Within SevenNet-0 (machine-learned potential), TaW2 (Fmmm) (+0.75% biaxial strain in the (001) plane) (remark: without LO-TO splitting) is found to have a highest optical phonon frequency at Γ of 170 cm^-1.